DFT results

Q: What does SCAN give for CsRhSe2 (space group R3m) (remark: doubtful: it includes the strain energy of another functional's geometry)?
A: The formation energy is -0.81 eV/atom.

Q: What does mBEEF give for Ir3Co (space group I4/mmm)?
A: The magnetic moment is 0.58 μB/atom.

Task: estimate the PBEsol result for C_O (1-fold site) in macedonite (TiPbO3) (1 in 18).
Answer: substitution energy 8.11 eV

Task: estimate the LDA result for a thin (010)-oriented layer of Ga3PtRu2 (about 13 Å thick ({110} on the underlying cubic axes)).
Answer: work function 5.05 eV